| Compound | Space group | System | Functional | Remark | Full-matrix-element hole mobility [cm² V⁻¹ s⁻¹] |
|---|---|---|---|---|---|
| PdSnS | P2₁3, No. 198 | - | full matrix elements in PBEsol, on HSE06's bands | not converged | 310 |
| ZnBeSe₂ | I-42d, No. 122 | - | full matrix elements in PBEsol, on HSE06's bands | - | 90 |
| Mg2Ga2Te2Se3 | P-3m1 | carriers: holes | full matrix elements in PBEsol, on HSE06's bands | - | 52 |
| MgBeTe₂ | I-42d, No. 122 | - | full matrix elements in PBEsol, on HSE06's bands | - | 110 |
| Cu₂InAlO₄ | P-3m1, No. 164 | - | full matrix elements in PBEsol, on HSE06's bands | - | 13 |
| Sb₄Te₃Se₃ | P2₁/m, No. 11 | - | full matrix elements in PBEsol, on HSE06's bands | - | 69 |
| Cd₂SnSiP₄ | I-4, No. 82 | - | full matrix elements in PBEsol, on HSE06's bands | - | 130 |
| Mg₂Al₂Se₄S | P3m1, No. 156 | carriers: holes | full matrix elements in PBEsol, on HSE06's bands | - | 24 |
| SnP₂Se₆ | R3, No. 146 | - | full matrix elements in PBEsol, on HSE06's bands | - | 23 |
| BaSn₃O₄ | P-62c, No. 190 | carriers: holes | full matrix elements in PBEsol, on HSE06's bands | - | 21 |
| SbSe₂ | C2/m, No. 12 | - | full matrix elements in PBEsol, on HSE06's bands | not converged | 170 |
| CuAl5S8 | F-43m | - | full matrix elements in PBEsol, on HSE06's bands | not converged | 12 |
| Cs₃ErS₃ | C2/m, No. 12 | - | full matrix elements in PBEsol, on HSE06's bands | - | 0.7 |
| MgCd₂S₃ | Cmc2₁, No. 36 | - | full matrix elements in PBEsol, on HSE06's bands | - | 17 |
| CdGaAsS | R3m, No. 160 | - | full matrix elements in PBEsol, on HSE06's bands | - | 320 |
| zinc-blende aluminum arsenide | - | - | full matrix elements in PBEsol, on HSE06's bands | - | 200 |
| InS | P63/mmc | carriers: holes | full matrix elements in PBEsol, on HSE06's bands | - | 34 |
| ZrSe3 | P21/m | - | full matrix elements in PBEsol, on HSE06's bands | - | 65 |
| Rb₃Ag₃P₂ | R-3m, No. 166 | - | full matrix elements in PBEsol, on HSE06's bands | - | 8 |
| InSbS3 | Pnma | - | full matrix elements in PBEsol, on HSE06's bands | - | 15 |
| Ag₂GaAlO₄ | P-3m1, No. 164 | - | full matrix elements in PBEsol, on HSE06's bands | - | 10 |
| Cd₄BeTe₅ | I-4, No. 82 | - | full matrix elements in PBEsol, on HSE06's bands | - | 97 |
| CdAlSbTe | R3m, No. 160 | - | full matrix elements in PBEsol, on HSE06's bands | - | 330 |
| T2-MgAl2C2 | P-3m1 | - | full matrix elements in PBEsol, on HSE06's bands | - | 64 |